Calculated properties

Within G0W0 from r²SCAN (with r²SCAN's spin-orbit coupling added), Ga<sub>2</sub>BaSiS<sub>6</sub> (space group P1, No. 1) is found to have a theoretical lowest direct G₀W₀ quasiparticle gap including SOC of 4.48 eV and a theoretical difference between the direct and fundamental band gaps (G0W0+SOC) of 0.15 eV. wurtzite AlN (space group P63mc) was studied in G0W0 from r²SCAN, where its theoretical lowest direct G₀W₀ quasiparticle gap including SOC equals 6.41 eV and its theoretical difference between the direct and fundamental band gaps (G0W0+SOC) equals 0.00 eV. Within G0W0 from r²SCAN (with r²SCAN's spin-orbit coupling added), magnesium zinc selenide (Mg<sub>4</sub>ZnSe<sub>5</sub>) (space group P2<sub>1</sub>, No. 4) is found to have a theoretical lowest direct G₀W₀ quasiparticle gap including SOC of 4.08 eV and a theoretical difference between the direct and fundamental band gaps (G0W0+SOC) of 0.00 eV. MgTl<sub>2</sub>SiTe<sub>4</sub> (space group I-42m, No. 121) was studied in G0W0 from r²SCAN (with r²SCAN's spin-orbit coupling added), where its theoretical lowest direct G₀W₀ quasiparticle gap including SOC equals 1.31 eV and its theoretical difference between the direct and fundamental band gaps (G0W0+SOC) equals 0.00 eV. Within G0W0 from r²SCAN (with r²SCAN's spin-orbit coupling added), K<sub>2</sub>TeBr<sub>2</sub>Cl<sub>4</sub> (space group P2<sub>1</sub>/c, No. 14) is found to have a theoretical lowest direct G₀W₀ quasiparticle gap including SOC of 4.11 eV and a theoretical difference between the direct and fundamental band gaps (G0W0+SOC) of 0.18 eV. Within G0W0 from r²SCAN (with r²SCAN's spin-orbit coupling added), AgZn2InTe4 (space group I-4) is found to have a theoretical lowest direct G₀W₀ quasiparticle gap including SOC of 1.24 eV and a theoretical difference between the direct and fundamental band gaps (G0W0+SOC) of 0.00 eV. Within G0W0 from r²SCAN (with r²SCAN's spin-orbit coupling added), silver cadmium indium sulfide (AgCdInS<sub>3</sub>) (space group I-42d, No. 122) is found to have a theoretical lowest direct G₀W₀ quasiparticle gap including SOC of 1.66 eV and a theoretical difference between the direct and fundamental band gaps (G0W0+SOC) of 0.00 eV. Ba<sub>3</sub>Te<sub>2</sub>O<sub>9</sub> (space group P6<sub>3</sub>/mmc, No. 194) was studied in G0W0 from r²SCAN (with r²SCAN's spin-orbit coupling added), where its theoretical lowest direct G₀W₀ quasiparticle gap including SOC equals 5.34 eV and its theoretical difference between the direct and fundamental band gaps (G0W0+SOC) equals 0.00 eV. tungsten nitride (WN<sub>2</sub>) (space group P6<sub>4</sub>22, No. 181) was studied in G0W0 from r²SCAN (with r²SCAN's spin-orbit coupling added), where its theoretical lowest direct G₀W₀ quasiparticle gap including SOC equals 1.68 eV and its theoretical difference between the direct and fundamental band gaps (G0W0+SOC) equals 0.09 eV. hafnium titanium oxide (HfTiO<sub>4</sub>) (space group P2<sub>1</sub>2<sub>1</sub>2, No. 18) was studied in G0W0 from r²SCAN (with r²SCAN's spin-orbit coupling added), where its theoretical lowest direct G₀W₀ quasiparticle gap including SOC equals 4.53 eV and its theoretical difference between the direct and fundamental band gaps (G0W0+SOC) equals 0.00 eV. RbAsO2 (space group Pbcm) was studied in G0W0 from r²SCAN (with r²SCAN's spin-orbit coupling added), where its theoretical lowest direct G₀W₀ quasiparticle gap including SOC equals 6.46 eV and its theoretical difference between the direct and fundamental band gaps (G0W0+SOC) equals 0.02 eV. Within G0W0 from r²SCAN (with r²SCAN's spin-orbit coupling added), In<sub>2</sub>TeSe<sub>2</sub> (space group I4<sub>1</sub>md, No. 109) is found to have a theoretical lowest direct G₀W₀ quasiparticle gap including SOC of 2.49 eV and a theoretical difference between the direct and fundamental band gaps (G0W0+SOC) of 0.00 eV. magnesium zinc oxide (MgZn<sub>2</sub>O<sub>3</sub>) (space group Cmc2<sub>1</sub>, No. 36) was studied in G0W0 from r²SCAN (with r²SCAN's spin-orbit coupling added), where its theoretical lowest direct G₀W₀ quasiparticle gap including SOC equals 4.13 eV and its theoretical difference between the direct and fundamental band gaps (G0W0+SOC) equals 0.00 eV. Within G0W0 from r²SCAN (with r²SCAN's spin-orbit coupling added), silver indium aluminum selenide (AgIn<sub>4</sub>AlSe<sub>8</sub>) (space group P2, No. 3) is found to have a theoretical lowest direct G₀W₀ quasiparticle gap including SOC of 1.56 eV and a theoretical difference between the direct and fundamental band gaps (G0W0+SOC) of 0.13 eV. Within G0W0 from r²SCAN (with r²SCAN's spin-orbit coupling added), magnesium zinc telluride (MgZn<sub>2</sub>Te<sub>3</sub>) (space group Cc, No. 9) is found to have a theoretical lowest direct G₀W₀ quasiparticle gap including SOC of 2.75 eV and a theoretical difference between the direct and fundamental band gaps (G0W0+SOC) of 0.00 eV. Within G0W0 from r²SCAN (with r²SCAN's spin-orbit coupling added), lithium lead sulfide (Li<sub>2</sub>Pb<sub>2</sub>S<sub>3</sub>) (space group C2/m, No. 12) is found to have a theoretical lowest direct G₀W₀ quasiparticle gap including SOC of 1.75 eV and a theoretical difference between the direct and fundamental band gaps (G0W0+SOC) of 0.40 eV. Within G0W0 from r²SCAN, beta-SiC is found to have a theoretical lowest direct G₀W₀ quasiparticle gap including SOC of 6.02 eV and a theoretical difference between the direct and fundamental band gaps (G0W0+SOC) of 3.45 eV. Within G0W0 from r²SCAN (with r²SCAN's spin-orbit coupling added), InZnAsTe (space group Pmn2<sub>1</sub>, No. 31) is found to have a theoretical lowest direct G₀W₀ quasiparticle gap including SOC of 1.15 eV and a theoretical difference between the direct and fundamental band gaps (G0W0+SOC) of 0.00 eV. Within G0W0 from r²SCAN (with r²SCAN's spin-orbit coupling added), SnBrF (space group P4/nmm, No. 129) is found to have a theoretical lowest direct G₀W₀ quasiparticle gap including SOC of 3.61 eV and a theoretical difference between the direct and fundamental band gaps (G0W0+SOC) of 0.17 eV. Within G0W0 from r²SCAN (with r²SCAN's spin-orbit coupling added), lithium thallium magnesium selenide (LiTlMgSe<sub>3</sub>) (space group Cm, No. 8) is found to have a theoretical lowest direct G₀W₀ quasiparticle gap including SOC of 2.31 eV and a theoretical difference between the direct and fundamental band gaps (G0W0+SOC) of 0.00 eV. Within G0W0 from r²SCAN (with r²SCAN's spin-orbit coupling added), MgTe<sub>2</sub>O<sub>5</sub> (space group Pbcn, No. 60) is found to have a theoretical lowest direct G₀W₀ quasiparticle gap including SOC of 4.04 eV and a theoretical difference between the direct and fundamental band gaps (G0W0+SOC) of 0.00 eV. Y<sub>2</sub>CI<sub>2</sub> (space group P-3m1, No. 164) was studied in G0W0 from r²SCAN (with r²SCAN's spin-orbit coupling added), where its theoretical lowest direct G₀W₀ quasiparticle gap including SOC equals 1.68 eV and its theoretical difference between the direct and fundamental band gaps (G0W0+SOC) equals 0.39 eV. BaB<sub>2</sub>Se<sub>6</sub> (space group C2/m, No. 12) was studied in G0W0 from r²SCAN (with r²SCAN's spin-orbit coupling added), where its theoretical lowest direct G₀W₀ quasiparticle gap including SOC equals 2.47 eV and its theoretical difference between the direct and fundamental band gaps (G0W0+SOC) equals 0.00 eV. Al<sub>4</sub>CdSb<sub>4</sub>S (space group R3m, No. 160) was studied in G0W0 from r²SCAN (with r²SCAN's spin-orbit coupling added), where its theoretical lowest direct G₀W₀ quasiparticle gap including SOC equals 1.36 eV and its theoretical difference between the direct and fundamental band gaps (G0W0+SOC) equals 0.00 eV. Within G0W0 from r²SCAN (with r²SCAN's spin-orbit coupling added), mercury beryllium telluride (Hg<sub>4</sub>BeTe<sub>5</sub>) (space group I-4, No. 82) is found to have a theoretical lowest direct G₀W₀ quasiparticle gap including SOC of 0.41 eV and a theoretical difference between the direct and fundamental band gaps (G0W0+SOC) of 0.00 eV. Within G0W0 from r²SCAN, Li5AlSi2O8 (space group C2) is found to have a theoretical lowest direct G₀W₀ quasiparticle gap including SOC of 8.41 eV and a theoretical difference between the direct and fundamental band gaps (G0W0+SOC) of 0.05 eV. double perovskite WMgBa<sub>2</sub>O<sub>6</sub> (space group Fm-3m, No. 225) was studied in G0W0 from r²SCAN (with r²SCAN's spin-orbit coupling added), where its theoretical lowest direct G₀W₀ quasiparticle gap including SOC equals 4.83 eV and its theoretical difference between the direct and fundamental band gaps (G0W0+SOC) equals 0.07 eV. Bi<sub>2</sub>AsS<sub>2</sub> (space group P-1, No. 2) was studied in G0W0 from r²SCAN (with r²SCAN's spin-orbit coupling added), where its theoretical lowest direct G₀W₀ quasiparticle gap including SOC equals 1.25 eV and its theoretical difference between the direct and fundamental band gaps (G0W0+SOC) equals 0.34 eV. Ag<sub>4</sub>TeSe<sub>5</sub> (space group P-1, No. 2) was studied in G0W0 from r²SCAN (with r²SCAN's spin-orbit coupling added), where its theoretical lowest direct G₀W₀ quasiparticle gap including SOC equals 0.96 eV and its theoretical difference between the direct and fundamental band gaps (G0W0+SOC) equals 0.21 eV. Within G0W0 from r²SCAN (with r²SCAN's spin-orbit coupling added), magnesium zirconium oxide (MgZrO<sub>3</sub>) (space group R-3, No. 148) is found to have a theoretical lowest direct G₀W₀ quasiparticle gap including SOC of 7.04 eV and a theoretical difference between the direct and fundamental band gaps (G0W0+SOC) of 0.01 eV. Within G0W0 from r²SCAN (with r²SCAN's spin-orbit coupling added), InMg<sub>2</sub>SbN<sub>4</sub> (space group Pc, No. 7) is found to have a theoretical lowest direct G₀W₀ quasiparticle gap including SOC of 2.62 eV and a theoretical difference between the direct and fundamental band gaps (G0W0+SOC) of 0.00 eV. Within G0W0 from r²SCAN (with r²SCAN's spin-orbit coupling added), bowieite (Rh<sub>2</sub>S<sub>3</sub>) is found to have a theoretical lowest direct G₀W₀ quasiparticle gap including SOC of 1.00 eV and a theoretical difference between the direct and fundamental band gaps (G0W0+SOC) of 0.00 eV.